First-principles data

α-cristobalite SiO2(101) with 4.9 single silanols per nm², C atom (in C2H8NSi; bonded to 3 H and C) of the adsorbed product of the step O-SiH2(NEt2)* → O-SiH2(NHEt)* + CH2=CH2 (earlier: SiH2(NEt2)2 binds at O-H and loses NEt2 as HNEt2), coverage 0.61 per nm²; r2SCAN ΔSCF on r2SCAN+rVV10 geometries (remark: not checked against measurements; the product may have lower forms); core-level C 1s binding-energy shift (relative to C bonded to 3 H and C in gaseous SiH2(NEt2)2): 0.28 eV; initial-state part of the C 1s shift (relative to C bonded to 3 H and C in gaseous SiH2(NEt2)2): 0.67 eV; final-state (screening) part of the C 1s shift (relative to C bonded to 3 H and C in gaseous SiH2(NEt2)2): -0.39 eV
H-covered Ru(0001) (θ = 1 ML, fcc sites), C atom (in C4H9O; bonded to 3 H and C) of reacted butanal (turned into C4H9O (with H from the slab, on Ru)), at a coverage of 0.99/nm²; RPBE ΔSCF on r2SCAN+rVV10 geometries (remark: not checked against measurements; other products may be lower; the hole is probably overscreened in this small cell); core-level C 1s binding-energy shift (relative to C bonded to 3 H and C in gaseous butanal, after adding the adsorbate-free surface's work function): -1.01 eV
bare α-Al2O3 (0001) substrate, C atom (bonded to 3 H and C; one of 2 alike) of intact adsorbed iPrOH, at a coverage of 0.73/nm²; HSE06 ΔSCF on r2SCAN+rVV10 geometries (remark: not checked against measurements); core-level C 1s binding-energy shift (relative to C bonded to 3 H and C in gaseous iPrOH): -0.30 eV
adsorbate-free Ir(111), C atom (bonded to 3 H and Ga; C-Ga 2.00 Å) of intact adsorbed GaMe3, at a coverage of 0.98/nm²; r2SCAN ΔSCF on r2SCAN+rVV10 geometries (remark: not checked against measurements; at best metastable, as a reacted form is lower); C 1s CLS (ref.: C bonded to 3 H and Ga in GaMe3 gas, WF of adsorbate-free surface added): -0.86 eV; initial-state part of the C 1s shift (relative to C bonded to 3 H and Ga in gaseous GaMe3, after adding the adsorbate-free surface's work function): 2.03 eV; final-state (screening) part of the C 1s shift (relative to C bonded to 3 H and Ga in gaseous GaMe3, after adding the adsorbate-free surface's work function): -2.89 eV
Si(100)-(2×1) with one OH and one H coadsorbed on each dimer in a non-alternating arrangement along the row, C atom (in C6H10; bonded to 3 H and C; one of 2 alike) of reacted 3-hexyne (inserted into a surface Si-Si bond), at a coverage of 0.85/nm²; r2SCAN ΔSCF on r2SCAN+rVV10 geometries (remark: not checked against measurements; other products may be lower); core-level C 1s binding-energy shift (relative to C bonded to 3 H and C in gaseous hexyne): -1.18 eV; initial-state part of the C 1s shift (relative to C bonded to 3 H and C in gaseous hexyne): 0.23 eV; final-state (screening) part of the C 1s shift (relative to C bonded to 3 H and C in gaseous hexyne): -1.41 eV
OH-terminated m-HfO2(-111) (terminal OH: 2.3 nm⁻², bridging OH: 2.3 nm⁻²), C atom (bonded to H, 2 C and Mg, and to Hf of the surface) of intact adsorbed MgCp2, at a coverage of 0.76/nm²; PBEsol ΔSCF on r2SCAN+rVV10 geometries (remark: not checked against measurements; partly dissociated, with a bond stretched by over 18%); C 1s core-level shift (CLS) referenced to the C atom with H, 2 C and Mg neighbors in an isolated MgCp2 molecule: -1.51 eV
bare W(110), C atom (bonded to H and 2 C, and to 2 W of the surface; C-C 1.49 to 1.50 Å, C-surface W 2.23 to 2.48 Å; one of 2 alike) of intact adsorbed RuCp2, coverage 0.88 per nm²; r2SCAN ΔSCF on r2SCAN+rVV10 geometries (remark: not checked against measurements; partly dissociated, with a bond stretched by over 18%); binding-energy shift ΔEB of the C 1s level from that of C bound to H, 2 C and Ru in gaseous Cp2Ru after addition of the adsorbate-free surface's work function φ: -0.91 eV; initial-state part of the C 1s shift (relative to C bonded to H, 2 C and Ru in gaseous RuCp2, after adding the adsorbate-free surface's work function): 1.71 eV; final-state (screening) part of the C 1s shift (relative to C bonded to H, 2 C and Ru in gaseous RuCp2, after adding the adsorbate-free surface's work function): -2.62 eV
Mo(110) surface with a 1/2 ML (2×1) oxygen overlayer in threefold sites, C atom (bonded to 2 H and 2 C; one of 2 alike) of intact adsorbed butanal, at a coverage of 0.89/nm²; PBEsol ΔSCF on r2SCAN+rVV10 geometries (remark: not checked against measurements); core-level C 1s binding-energy shift (relative to C bonded to 2 H and 2 C in gaseous butanal, 1.52 and 1.52 Å from its heavy neighbours, after adding the adsorbate-free surface's work function): -1.38 eV